NaZn2AlTe4 (I-42m) by HISS -> Debye temperature from elastic constants 190.2 K
Zr2Ta3Al (Cmmm) by r²SCAN+rVV10 -> calculated bandgap 0.00 eV